r²SCAN gives a neutral F vacancy in AlF3 (space group Cmcm) (site 4c at 0 0.03 0.25, F-rich) a formation enthalpy of 7.26 eV.
r²SCAN gives a neutral S vacancy in La3CrWO6S3 (space group P63/m) (S-rich) a formation enthalpy of 2.57 eV.
r²SCAN gives a neutral V_Zn center in wurtsalt ZnZrN2 (Zn-rich) a formation enthalpy of 3.73 eV.
r²SCAN predicts that a neutral V_Rh center in tetragonal ScRhIrSi2 (space group I-4m2) (Rh-rich) has a formation enthalpy of 2.43 eV.
r²SCAN gives a neutral V_Cu center in monoclinic CuPdP2O7 (space group C2/c) (Cu-rich) a formation enthalpy of 4.21 eV.
r²SCAN gives a neutral Er vacancy in LiEr3Hg2 (space group Cmmm) (site 4j at 0 0.17 0.5, Er-rich) a formation enthalpy of 1.67 eV.
r²SCAN gives a neutral O vacancy in MgSeO4 (space group Cmcm) (site 8f at 0 0.24 0.04, O-rich) a formation enthalpy of 0.99 eV.
r2SCAN+rVV10 gives a neutral V_W center in hexagonal ordered W0.5Mo0.5Se2 (space group P-6m2) (W-rich) a formation enthalpy of 5.36 eV.
r²SCAN predicts that a neutral V_Al center in orthorhombic Al5P3Se3 (space group Pmm2) (site 2g at 0 0.34 0.01, Al-rich) has a formation enthalpy of 4.12 eV.
r²SCAN gives a neutral V_Zn center in rhombohedral Sr3ZnPtO6 (space group R-3c) (Zn-rich) a formation enthalpy of 4.05 eV.
r²SCAN predicts that a neutral V_Au center in cubic Au4Al (space group P213) (site 12b at 0.03 0.86 0.7, Au-rich) has a formation enthalpy of 0.39 eV.
r²SCAN predicts that a neutral V_Ge center in orthorhombic CaGe (space group Cmcm) (Ge-rich) has a formation enthalpy of 1.87 eV.
r²SCAN predicts that a neutral O vacancy in BaPbSi2O6 (space group Cmcm) (site 16h at 0.24 0.15 0.05, O-rich) has a formation enthalpy of 5.42 eV.
r²SCAN predicts that a neutral V_Si center in tetragonal Ba5Si2As (space group I4/mcm) (Si-rich) (remark: Another defect let the crystal relax to a form that is 6 meV per atom lower, so the crystal is unstable at 0 K, and these numbers are for the undistorted form) has a formation enthalpy of 2.05 eV.
r²SCAN gives a neutral V_Mg center in orthorhombic magnesium orthosilicate (space group Cmc21) (site 4a at 0 0.36 0.17, Mg-rich) a formation enthalpy of 8.07 eV.
r²SCAN gives a neutral V_Pt center in orthorhombic platinum digermanide (space group Pnnm) (Pt-rich) a formation enthalpy of 2.70 eV.